{"formula": "clean NiSi(010) surface (indexed in Pnma with b as the shortest axis)", "case": "surface Ni atom (bonded to 4 Si, and to Cl of the adsorbate; 0.2 Å above the adsorbate-free surface's top heavy atom) beside reacted SiHCl3 (split into Cl2HSi (on Ni and Si) and Cl (on Si)), areal coverage of 0.89 per square nanometer", "xc": "r2SCAN+rVV10", "remark": "the thin slab distorts; the surface is metastable, as it has a lower form; other products may be lower", "shortest bond length Ni-Si [Å]": 2.22, "longest bond length Ni-Si [Å]": 2.34, "bond length Ni-Cl (to the adsorbate) [Å]": 2.45}